{"formula": "Pt3TeSSe4", "sg": "P3m1", "case": "+2% biaxial strain in the (0001) plane, other dimensions held", "xc": "r2SCAN+D3(BJ)", "remark": "without LO-TO splitting", "top optical phonon [cm⁻¹]": 288}